Formula & Case & Method & Remark & Result \\
\hline
a-Si$_{3}$N$_{4}$ slab terminated by NH$_{2}$ (4.3 nm⁻²) and NH (4.3 nm⁻²) & reaction N-H* + SiMe3Cl → N-SiMe3* + HCl (SiMe3Cl = chlorotrimethylsilane), cell footprint 1.16 nm² & optB88-vdW//r²SCAN+rVV10 & not checked against measurements; its edge-sharing tetrahedra may be unusually reactive; one patch of a glass that a learned potential made; the slab has a lower form & overall energy change of reaction from isolated reactants to isolated products 0.01 eV \\
W(110) with 0.9 Cl per nm² on its terrace & etch step *WO2 + *Cl → WO2Cl(g) (the W is an adatom, and takes Cl from the terrace), 1.13 nm² cell & RPBE//r²SCAN+rVV10 & not checked against measurements & reaction energy with the adsorbed products as the final state 0.75 eV; energy change to the adsorbed product in its lowest-energy binding mode found 0.38 eV \\
reaction MoCp(CO)* → Mo(CO)* + (Cp)* on Mo(321) & - & r²SCAN+rVV10//rev-vdW-DF2 & this method puts whole depositions too far uphill & ΔE of reaction with adsorbates at infinite separation 0.03 eV \\
H-transfer step from adsorbed CH$_{2}$CHCHO to the Ru(0001) surface, CH$_{2}$CHCHO* → CH$_{2}$CHCO* + H* & - & r²SCAN+rVV10//rev-vdW-DF2 & not checked against measurements & ΔE of reaction with adsorbates at infinite separation -0.42 eV \\
elementary step Al(C$_{2}$H$_{5}$)Cl* → AlCl* + C$_{2}$H$_{5}$* on Al-terminated γ-phase TiAl(110) & - & optB88-vdW//rev-vdW-DF2 & this method puts whole depositions too far uphill & ΔE of reaction with adsorbates at infinite separation 0.35 eV \\
reaction Al(iPr-amd)(C2H5)* → Al(C2H5)* + iPr-amd* on Al-terminated θ-CuAl2(001) & iPr-amd: N,N'-diisopropylacetamidinate & rev-vdW-DF2 & this method puts whole depositions too far uphill & ΔE of reaction with adsorbates at infinite separation 0.14 eV \\
fluorinated m-ZrO$_{2}$($\bar{1}$11), F areal density 18.0 × 10¹⁴ cm⁻² & ligand transfer F* + HBr → Br* + HF, which hands Br to a top Zr atom (originally bonded to 5 F and 3 O), simulation cell with a 1.33 nm² cross-section parallel to the surface & rev-vdW-DF2//r²SCAN+rVV10 & not checked against measurements; the ligand ends on another atom; the starting site has a lower form; the surface is metastable, as it has a lower form & ΔE$_{r}$ from isolated reactants to desorbed products 0.38 eV \\
CHC(ads) → C2(ads) + H(ads) on ε-TaN(10$\bar{1}$1) (N termination) & - & rev-vdW-DF2 & not checked against measurements & ΔE of reaction with adsorbates at infinite separation -0.42 eV \\
bare cobalt(0001) & reaction HfCp(NMe2)3 → C11H22HfN3* + H* (by C-H scission; HfCp(NMe2)3 = (cyclopentadienyl)tris(dimethylamido)hafnium), cell footprint 0.84 nm² & RPBE//r²SCAN+rVV10 & not checked against measurements & adsorbed-product state energy with respect to the isolated reactants 0.74 eV \\
the reaction CH3NH* → CH2NH* + H* on Al/Sc-terminated Al3Sc(111) & - & r²SCAN+rVV10//rev-vdW-DF2 & not checked against measurements & ΔE of reaction with adsorbates at infinite separation -0.20 eV \\
reaction Ti(CH3CH(CH3)O)(NH2)* → Ti(CH3CH(CH3)O)(NH)* + H* on N/Ti-terminated TiN(100) & - & RPBE//rev-vdW-DF2 & this method puts whole depositions too far uphill & ΔE of reaction with adsorbates at infinite separation 0.68 eV \\
the reaction SiCl3CH2CHCH2* → CH2CHCH2* + SiCl3* on Si-terminated CoSi2(111) & - & RPBE//rev-vdW-DF2 & not checked against measurements & ΔE of reaction with adsorbates at infinite separation -0.57 eV \\
non-crystalline SiO$_{2}$ with 4.1 surface OH groups per square nanometer & reaction O-H* + AlMe2(OiPr) → O-AlMe2* + iPrOH (AlMe2(OiPr) = isopropoxodimethylaluminium), cell footprint 1.45 nm² & ωB97M-V//r²SCAN+rVV10 with a CCSD(T) cluster correction & not checked against measurements; one patch of a glass that a learned potential made; the slab has a lower form & adsorbed-product state energy with respect to the isolated reactants -2.03 eV; overall energy change of reaction from isolated reactants to isolated products -1.16 eV; gaseous product desorption energy 0.88 eV \\
non-crystalline HfO$_{2}$ with 6.7 surface OH groups per square nanometer & reaction [I]* + HfCl4 → Cl* + [I]HfCl3* at a full inhibitor layer of iodoethane (bound by EtI → C2H5* + I*; 1.7 per nm²), less one molecule per cell,, cell footprint 1.19 nm² & r²SCAN+rVV10 & not checked against measurements; in the adsorbed product the ligand only bridges to the surface; one patch of a glass that a learned potential made & adsorbed-product state energy with respect to the isolated reactants -1.84 eV \\
non-crystalline Al$_{2}$O$_{3}$ with 7.2 surface OH groups per square nanometer & reaction OH* + BuCCH → C6H9* + H2O (BuCCH = 1-hexyne), cell footprint 1.11 nm² & optB88-vdW//r²SCAN+rVV10 & not checked against measurements; one patch of a glass that a learned potential made; the slab has a lower form & adsorbed-product state energy with respect to the isolated reactants 0.21 eV; overall energy change of reaction from isolated reactants to isolated products 1.28 eV; reaction energy from the separated reactants to the separated products, with the surface annealed 1.03 eV; gaseous product desorption energy 1.07 eV \\
decomposition of chemisorbed or physisorbed Al(CH$_{3}$)Cl to surface-bound Al(CH$_{3}$) and Cl on Al/Rh-terminated RhAl(110) & - & RPBE//rev-vdW-DF2 & this method puts whole depositions too far uphill & ΔE of reaction with adsorbates at infinite separation 0.04 eV \\